{"formula": "(112) BaTl2Sb surface", "sg": "#123", "xc": "r2SCAN+rVV10", "work function Φ [eV]": 3.09}
{"formula": "Zr8N7", "sg": "#12", "xc": "the RPA on formation and cohesion (on r2SCAN's orbitals)", "remark": "from hcp Zr", "RPA formation energy [eV atom⁻¹]": -1.75}
{"formula": "Fe6GaAl5", "sg": "Cmmm", "xc": "r²SCAN", "bulk modulus B_0 [GPa]": 140}
{"formula": "(101) PrAsTe surface", "sg": "#62", "xc": "r2SCAN+rVV10", "surface energy γ [J/m2]": 0.86}
{"formula": "gamma-Nb5Si3", "case": "dilute Pt solute", "xc": "r²SCAN", "solution energy of Pt relative to its pure element [eV]": -0.80, "dissolution energy of platinum at saturation [eV]": 0.36, "Pt-induced volume change per dopant atom [Å3]": 3.6}
{"formula": "Sr2Ag2NiO2Se2", "sg": "#139", "xc": "r2SCAN+rVV10", "magnetic moment [μB per atom]": 0.00}
{"formula": "A-La2O3", "case": "Ni interstitial", "xc": "the study of a defect (r2SCAN, against HSE06's band edges)", "ΔE_f of the defect at midgap under optimal growth conditions for its formation [eV]": 2.88, "midgap interstitial formation energy E_form relative to the elemental phase [eV]": 2.88}
{"formula": "RbLuZnS3", "sg": "#63", "xc": "r2SCAN+rVV10", "ΔH_f [eV atom⁻¹]": -1.74}
{"formula": "BaAg", "sg": "#194", "xc": "r2SCAN+rVV10", "density [g/cm^3]": 4.98, "energy of cohesion [eV atom⁻¹]": 2.90, "lab value": "BaAg (FeB type, Pnma): density = 5.68 g/cm³ (X-ray diffraction)"}
{"formula": "V2ReC", "sg": "P63/mmc", "case": "neutral C vacancy", "xc": "r²SCAN", "change in net magnetic moment per vacancy [μ_B]": 0.00}
{"formula": "Cs2Pd2Hg", "sg": "#166", "xc": "r2SCAN+rVV10", "density [g/cm^3]": 5.50, "energy above the convex hull of competing phases [meV/atom]": -34, "energy of cohesion [eV atom⁻¹]": 2.43, "D(E_F) [per eV per atom]": 0.35}
{"formula": "Cd8Si8Sb15S", "sg": "#5", "xc": "HSEsol", "calculated bandgap [eV]": 0.00}
{"formula": "MgCd3S4", "sg": "P-43m", "xc": "r²SCAN", "mean atomic volume [Å3/atom]": 24.7}
{"formula": "Nb2CuAl3", "sg": "#166", "xc": "r²SCAN", "bulk modulus B_0 [GPa]": 163}
{"formula": "SrRh4Ge6", "sg": "#121", "xc": "RPBE", "ΔE_OH* (RPBE) [eV]": -0.41}
{"formula": "Lu17MnAl6O36", "sg": "#1", "xc": "r²SCAN", "remark": "the magnetic order is undecided", "maximum local magnetic moment [μ_B]": 3.34, "magnetization [T]": 0.06, "energy gain of the FM state over the most stable alternative spin configuration [meV per magnetic atom]": 0.0}
{"formula": "GaAlN2", "sg": "#156", "xc": "r2SCANh", "magnetic moment [μB per atom]": 0.00}
{"formula": "InGa2AlO6", "sg": "#15", "case": "Cl interstitial", "xc": "r2SCAN, against HSE06's band edges", "defect donor level below the conduction band edge [eV]": 1.68, "acceptor CTL w.r.t. VBM [eV]": 2.16, "deepest defect level measured from the nearest band edge [eV]": 1.68}
{"formula": "Sn3Bi2Sb6", "sg": "#166", "case": "neutral Bi monovacancy", "xc": "r2SCAN+rVV10", "change in net magnetic moment per vacancy [μ_B]": 0.00}
{"formula": "TaV2Te6", "sg": "C2/m", "xc": "r2SCAN+rVV10", "magnetic moment [μB per atom]": 0.00}
{"formula": "(112) K2C2 surface", "sg": "#142", "xc": "r2SCAN+rVV10", "surface energy γ [J/m2]": 0.26}
{"formula": "GdIr2Ga2", "sg": "P4/nmm", "xc": "r²SCAN", "average formation energy E_f for a vacancy set [eV]": 1.02}
{"formula": "AgCuAl2S4", "sg": "#121", "xc": "r²SCAN", "ΔH_f [eV atom⁻¹]": -0.90}
{"formula": "Zr7Pd16Ga8Sn", "sg": "#225", "xc": "PBEsol", "density [g/cm^3]": 9.70, "energy above the convex hull of competing phases [meV/atom]": 88, "D(E_F) [per eV per atom]": 0.63}
{"formula": "TiGeSi", "sg": "#15", "xc": "LDA", "shear modulus μ [GPa]": 111, "Young's modulus E [GPa]": 266}
{"formula": "GdGaGe", "sg": "#156", "xc": "r²SCAN", "maximum local magnetic moment [μ_B]": 7.08, "magnetization [T]": 0.00, "absolute value of the spin polarization at E_F [%]": 0.00, "energy gain of the FM state over the most stable alternative spin configuration [meV per magnetic atom]": -18}
{"formula": "Ca2BiO2(AsO4)", "sg": "#36", "xc": "HSE06", "magnetic moment [μB per atom]": 0.00}
{"formula": "LiBaPb11", "sg": "C2/m", "xc": "r2SCAN+rVV10", "ΔH_f [eV atom⁻¹]": -0.17}
{"formula": "NbPd2Pt", "sg": "I4/mmm", "case": "(114) surface", "xc": "r²SCAN", "work function Φ [eV]": 4.63}
{"formula": "Mg14Ga2O17", "sg": "#42", "xc": "r2SCAN+U", "magnetic moment [μB per atom]": 0.00}
{"formula": "2H-SiC", "sg": "#186", "case": "Si-site Cr", "xc": "the study of a defect in HSE06 (with r2SCAN's lattice and size correction)", "HSE06 donor charge transition level below the conduction band minimum [eV]": 3.16, "acceptor transition level of the defect above the valence band maximum (HSE06) [eV]": 2.29, "min(E_T − E_V, E_C − E_T) for the deepest defect level in HSE06 [eV]": 0.87}
{"formula": "LuMn2Si2", "sg": "I4/mmm", "xc": "r²SCAN", "ΔH_f [eV atom⁻¹]": -0.61}